Calculated properties

* wurtzite GaN (space group P63mc), Sn on Ga's site: HSE06 + a hydrogenic model with r²SCAN's band mass (remark: the host's gap may be too narrow; this method missed its lab check) (+/0) defect level above the top of the valence band 3.19 eV, (+/0) defect level below the bottom of the conduction band 0.03 eV
* CuAu-ordered Ga₀.₅Al₀.₅As, point defect H_As, an ordered alloy: hybrid DFT (HSE06) (2+/0) defect level above the top of the valence band 0.71 eV, (2+/0) defect level below the bottom of the conduction band 1.13 eV, (0/2−) defect level above the top of the valence band 1.35 eV, (0/2−) defect level below the bottom of the conduction band 0.50 eV
* monoclinic hafnium oxide (space group P2₁/c), point defect Pb_Hf, in its lowest form at each charge: DD-r²SCAN (remark: not checked against measurements) (0/2−) defect level above the top of the valence band 3.75 eV, pressure coefficient of ε(0/-2) − EV 43 meV/GPa, pressure coefficient of the (0/-2) transition level relative to the conduction band, as depth below the CBM -35 meV/GPa
* germanium-I, point defect Cu_Ge: hybrid DFT (HSE06) (remark: an unsure finite-size correction; spin-orbit coupling matters here, and is left out; less sure for a partly filled d or f shell; a charge may not be stable; a less sure level; this method missed its lab check) (−/2−) defect level above the top of the valence band 0.48 eV, (−/2−) defect level below the bottom of the conduction band 0.28 eV; vs measured: Ge (Fd-3m): defect level above the valence band = 0.3 eV (for Cu, acceptor, second ionization level), defect level below the conduction band = 0.26 eV (for Cu, substitutional acceptor, 2-/3-, Hall vs temperature)
* cubic yttrium oxide, point defect P_Y, on the 24d site with 6 O neighbours at a mean 2.28 Å: hybrid DFT (HSE06) (remark: the host's gap may be too narrow) (2+/0) defect level above the top of the valence band 3.79 eV, (2+/0) defect level below the bottom of the conduction band 1.86 eV
* wurtzite aluminum nitride (space group P6₃mc), point defect Auᵢ: r²SCAN with HSE06 band edges (remark: a lower state may be missing; spin-orbit coupling matters here, and is left out; less sure for a partly filled d or f shell; an unsure finite-size correction; the host's gap may be too narrow) (2+/+) defect level above the top of the valence band 0.45 eV, (2+/+) defect level below the bottom of the conduction band 5.15 eV
* Y_W-V_S defect pair in a free-standing 2H-WS₂ monolayer: r²SCAN+rVV10 + SOC (remark: such values missed their lab check) (+/0) defect level above the top of the valence band -0.25 eV, (+/0) defect level below the bottom of the conduction band 1.96 eV, (+1/0) charge transition level relative to the vacuum level -5.97 eV, (0/−) defect level above the top of the valence band 0.70 eV, (0/−) defect level below the bottom of the conduction band 1.01 eV, (0/-1) charge transition level relative to the vacuum level -5.03 eV
* zinc-blende GaSb (space group F-43m), Te on Sb's site: DD-RSH-CAM + a hydrogenic model with r²SCAN's band mass (remark: an unsure finite-size correction; spin-orbit coupling matters here, and is left out; this method missed its lab check) (+/0) defect level above the top of the valence band 1.01 eV, (+/0) defect level below the bottom of the conduction band 0.00 eV
* h-BN (space group P63/mmc), P on N's site: G₀W₀@r²SCAN + r²SCAN+rVV10 relaxation energies (remark: a charge may not be stable; may be too deep; the host's gap may be too narrow; not converged with the cell's size; not checked against measurements) (−/2−) defect level above the top of the valence band 5.96 eV
* alpha-Al2O3 (space group R-3c), W on Al's site: DD-RSH-CAM (remark: spin-orbit coupling matters here, and is left out; less sure for a partly filled d or f shell; the host's gap may be too wide) (3+/2+) defect level above the top of the valence band 3.27 eV, (3+/2+) defect level below the bottom of the conduction band 6.71 eV, (2+/+) defect level above the top of the valence band 4.18 eV, (2+/+) defect level below the bottom of the conduction band 5.80 eV, (+/0) defect level above the top of the valence band 5.35 eV, (+/0) defect level below the bottom of the conduction band 4.63 eV
* Zn atom dissolved interstitially in amorphous SiO₂, mean over cells' lowest sites: HSE06 on r²SCAN geometries (remark: not checked against measurements; a learned potential made the glass) (2+/0) defect level above the top of the valence band 3.22 eV
* interstitial Fe inside the layer in free-standing monolayer 2H-MoTe2: hybrid DFT (HSE06) (remark: such values missed their lab check) (0/−) defect level above the top of the valence band 1.36 eV, (0/−) defect level below the bottom of the conduction band 0.21 eV, (0/-1) charge transition level relative to the vacuum level -3.86 eV
* α-quartz silica, point defect Os_Si, net spin 2 μB at charge -2 and 3 μB at charge -3: DFT (r2SCAN) (remark: an unsure charge correction; this method missed its lab check) (2−/3−) defect level above the top of the valence band 6.39 eV, (2−/3−) defect level below the bottom of the conduction band 0.22 eV
* zirconia (space group Pca2₁), point defect Hᵢ: r²SCAN with HSE06 band edges (remark: a lower state may be missing; the host's gap may be too narrow) (+/−) defect level above the top of the valence band 3.87 eV, (+/−) defect level below the bottom of the conduction band 1.63 eV
* 3R-molybdenum disulfide (space group R3m), point defect La_Mo: DD-RSH-CAM (remark: may be too deep; less sure for a partly filled d or f shell; a charge may not be stable; this method missed its lab check) (2−/3−) defect level above the top of the valence band 1.09 eV, (2−/3−) defect level below the bottom of the conduction band 0.30 eV
* MgO (space group Fm-3m), Al on Mg's site: r²SCAN with HSE06 band edges + a hydrogenic model with r²SCAN's band mass (remark: the host's gap may be too narrow; this method missed its lab check) (+/0) defect level above the top of the valence band 6.49 eV, (+/0) defect level below the bottom of the conduction band 0.05 eV
* β-Si3N4 (space group P63/m), Ge on N's site, on the N site with 3 Si neighbours at a mean 1.74 Å, net spin 0 μB at charge +3 and 1 μB at charge +2, in a metastable form at charge +2: HISS (remark: it has rearranged away from the named sites; one charge is never the lowest (negative U); this method missed its lab check) (3+/2+) defect level above the top of the valence band 1.45 eV, (3+/2+) defect level below the bottom of the conduction band 5.17 eV
* 4H-silicon carbide, point defect Tc_Si, in its lowest form at each charge: hybrid DFT (HSE06) (remark: not checked against measurements) (+/0) defect level above the top of the valence band 1.62 eV, pressure coefficient of ε(+1/0) − EV 6 meV/GPa, pressure coefficient of the (+1/0) transition level relative to the conduction band, as depth below the CBM -4 meV/GPa
* rutile tin dioxide, point defect Nᵢ: r²SCAN with HSE06 band edges (remark: a lower state may be missing; a charge may not be stable; the host's gap may be too narrow) (2+/+) defect level above the top of the valence band 1.52 eV, (2+/+) defect level below the bottom of the conduction band 1.33 eV, (+/0) defect level above the top of the valence band 1.71 eV, (+/0) defect level below the bottom of the conduction band 1.14 eV
* 1T-hafnium disulfide, point defect Sc_Hf: HSE06 + a hydrogenic model with r²SCAN's band mass (remark: less sure for a partly filled d or f shell; not checked against measurements) (0/−) defect level above the top of the valence band 0.03 eV, (0/−) defect level below the bottom of the conduction band 1.80 eV
* La atom dissolved interstitially in amorphous Si₂N₂O, mean over cells' lowest sites: DD-PBE0 on r²SCAN geometries (remark: not checked against measurements; a learned potential made the glass; the guest binds to a flaw of the glass in some cells) (3+/+) defect level above the top of the valence band 1.97 eV
* Al₇BN₈ (space group Cm), point defect Cᵢ, an ordered alloy: r²SCAN with HSE06 band edges (remark: a lower state may be missing; an unsure finite-size correction; the host's gap may be too narrow) (4+/2+) defect level above the top of the valence band 1.23 eV, (4+/2+) defect level below the bottom of the conduction band 3.86 eV
* calcium fluoride (space group Fm3̄m), point defect W_Ca: r²SCAN with HSE06 band edges (remark: spin-orbit coupling matters here, and is left out; less sure for a partly filled d or f shell; an unsure finite-size correction; the carriers may be the host's own; a charge may not be stable; the host's gap may be too narrow) (4+/3+) defect level above the top of the valence band 1.55 eV, (4+/3+) defect level below the bottom of the conduction band 7.89 eV
* Br_Se defect in a free-standing InSe monolayer: dielectric-dependent range-separated hybrid r²SCAN (remark: a shallow level, mostly set by the cell's size; depends on the cell's size; such values missed their lab check) (+/0) defect level above the top of the valence band 2.42 eV, (+/0) defect level below the bottom of the conduction band 0.76 eV, (+1/0) charge transition level relative to the vacuum level -4.53 eV